Crystal, Symmetry, Theory, Incompressibility [GPa]
SnSi3C4, P-43m, DFT-PBE, 187
WSBr, F-43m, DFT-PBE, 58
Re3MoSb2S4, Pm, MACE-MPA-0 (machine-learned potential), 73
ordered CsAl0.5Ga0.5S2, C2, DFT-r2SCAN, 17
Ti2ZnSi, Pmmm, PET-MAD-S 1.6 (machine-learned potential), 123
MnCo3, Pm-3m, MEAM (force field), 190
Cd12S9Te2Se, P31m, PET-OMat-S (machine-learned potential), 48
ordered Sn0.125Si0.375Ge0.5, P-43m, DFT-r2SCAN, 75